Computed values

Crystal; Symmetry; Case; Theory; Remark; Formation energy [eV]
Zn7SSe6; Imm2; neutral Zn vacancy (site 2 of 4), 28-atom cell, from the pure elements; MACE-MPA-0 (machine-learned potential); -; 2.82
Li2SrSe2; P-3m1; neutral Se vacancy (VSe), 30-atom supercell, referenced to the pure elements; GGA-PBEsol; -; 4.53
ordered Sn0.125Ge0.75Si0.125; Cm; neutral Sn vacancy (VSn) (next to 2 Ge and 2 Si), 32-atom supercell, referenced to the pure elements; rMS-RPBEl; doubtful: it includes the strain energy of another functional's geometry; 2.70
Zr2Ta2WC5; C2/m; neutral interstitial H atom (H_i), 30-atom supercell, referenced to the pure elements; HSE06; doubtful: it includes the strain energy of another functional's geometry; 1.54
Ti3IrRhIn3; P-6; neutral Rh-on-In antisite, 24-atom cell, from the pure elements; LAK; doubtful: it includes the strain energy of another functional's geometry; -0.70
Cs2SiS3; C2/m; neutral Si vacancy (VSi), 36-atom supercell, referenced to the pure elements; r²SCAN; -; 4.55
YAgCuIn; F-43m; neutral Cu-on-Y antisite (CuY), 32-atom supercell, referenced to the pure elements; r2SCAN+D3(BJ)-ATM; -; 2.38
MgSnC2O6; R-3; neutral Sn vacancy (VSn), 40-atom supercell, referenced to the pure elements; HSE06; -; 2.07